r2SCAN meta-GGA predicts that orthorhombic SrPdCu$_2$Si [#44] has a Sr 4d PDOS at E$_F$ (states/eV/Sr atom) of 0.58, a Pd 4d PDOS at E$_F$ (states/eV/Pd atom) of 0.31, a Cu 3d PDOS at E$_F$ (states/eV/Cu atom) of 0.12 and a Si 3p PDOS at E$_F$ (states/eV/Si atom) of 0.66. r2SCAN meta-GGA predicts that monoclinic SrRhPb [#12] has an optical absorption per unit volume of a small spherical particle in water between 400 and 700 nm of 23 μm²/μm³ and an optical absorption per unit volume of a small spherical particle in water between 700 and 1350 nm of 5.4 μm²/μm³. r2SCAN meta-GGA predicts that tetragonal V$_4$Ru$_5$Ge [#123] (remark: metallic, and in good metals electrons carry most of the heat) has a B/G of 2.57, a longitudinal sound velocity of 6.22 km s⁻¹, a v$_t$ of 3.15 km s⁻¹, an average sound velocity of 3.53 km s⁻¹, a θ$_D$ of 442 K and a κ$_{min}$ of 1.2 W/(m·K). r2SCAN meta-GGA predicts that tetragonal CrFe$_6$Ge [#123] has an average Bader volume of Cr of 10.9 Å3, an average Bader volume of Fe of 11.7 Å3 and an average Bader volume of Ge of 14.5 Å3. r2SCAN meta-GGA predicts that BaAgAu10 [Pmmm] has an absorptive part of the interband relative permittivity at 0.5 eV of 108, an absorptive part of the interband relative permittivity at 0.75 eV of 39, an absorptive part of the interband relative permittivity at 1 eV of 22, an absorptive part of the interband relative permittivity at 1.25 eV of 15, an absorptive part of the interband relative permittivity at 1.5 eV of 14 and an absorptive part of the interband relative permittivity at 2 eV of 12. r2SCAN+rVV10 gives triclinic C$_{10}$H$_5$ClO$_3$ [#2] a density of states effective mass for electrons of 8.4 mₑ, a 300 K effective density of conduction-band states N$_C$ of 6.1e+20 cm^-3, an energy distance from the lowest conduction band to the next of 0.02 eV, a hole effective mass of 19 mₑ, a m$_h$* (DOS) of 14 mₑ and an effective density of states in the valence band at 300 K of 1.3e+21 cm^-3. r2SCAN+rVV10 gives monoclinic Rb$_3$Sc$_2$PuS$_6$ [#12] an average net Bader charge per Rb atom of 0.79 e, an average net Bader charge per Sc atom of 1.89 e, an average net Bader charge per Pu atom of 1.83 e and an average net Bader charge per S atom of -1.33 e. r2SCAN+rVV10 gives YAgS2 [R-3m] an E$_{hull}$ of 79 meV atom⁻¹, a cohesion energy of 4.91 eV atom⁻¹ and a mass density of 4.09 g cm⁻³. r2SCAN+rVV10 gives monoclinic BaRhAuBi$_2$ [#11] a free-carrier plasma energy without interband screening of 4.01 eV, a minimum Drude plasma frequency over polarization directions of 2.89 eV, a ħω of the lowest plasmon of 10.87 eV, a Q$_{LSP}$ (−ε′/ε″) at 633 nm of 0.18, a total solar absorptance of an opaque surface of 44 % and a T$_{vis}$ of a 10 nm film of 34 %. r2SCAN meta-GGA gives trigonal TbH$_3$ a Tb 5d PDOS at E$_F$ (states/eV/Tb atom) of 0.009 and a H 1s PDOS at E$_F$ (states/eV/H atom) of 0.002. r2SCAN meta-GGA gives tetragonal Zr$_4$NbNi$_4$P$_4$ [#87] an optical absorption per unit volume of a small spherical particle in water between 400 and 700 nm of 13 μm²/μm³ and an optical absorption per unit volume of a small spherical particle in water between 700 and 1350 nm of 5.3 μm²/μm³. r2SCAN+rVV10 predicts that monoclinic Ba$_2$CaAl$_2$P$_4$ [#12] has an E(VB) − E(VB−1) of 0.13 eV. r2SCAN meta-GGA gives tetragonal ScIr$_2$Si$_2$ [#129] a bulk elastic modulus of 203 GPa. r2SCAN meta-GGA gives Cs2Ba(SeO3)2 [R-3m] an electron eff. mass (ab plane) of 1.4 mₑ and an electron effective mass along c of 2.9 mₑ. r2SCAN+rVV10 predicts that monoclinic C$_{17}$H$_{15}$N$_3$O$_3$ [#9] has a CBM effective mass of 6.40 mₑ. r2SCAN+rVV10 predicts that Cu3ZrTe4 [P-43m] has an optical absorption per unit volume of a small spherical particle in water between 400 and 700 nm of 5.9 μm²/μm³ and an optical absorption per unit volume of a small spherical particle in water between 700 and 1350 nm of 6.0 μm²/μm³.